DFT results

crystal	space group	case	method	remark	formation energy [eV]
Hf2Zr2TaSe10	P-3m1, #164	neutral Ta-on-Zr antisite defect (Ta(Zr)), pure-element reservoirs, 45-atom supercell	r2SCAN+D3(BJ)	-	2.21
Pd7Cu2	P-31m	neutral Cu vacancy, 27-atom cell, Pd-rich	r2SCAN	-	1.25
Sr2PtAuN	P4/mmm, #123	neutral vacant N site (Vac(N)), pure-element reservoirs, 30-atom supercell	PET-OMat-S (machine-learned potential)	-	1.53
Zr2Ti2GeSi	P4mm, #99	neutral Ar in an interstitial position (Ar(i)), pure-element reservoirs, 24-atom supercell	optB86b-vdW	doubtful: it includes the strain energy of another functional's geometry	6.87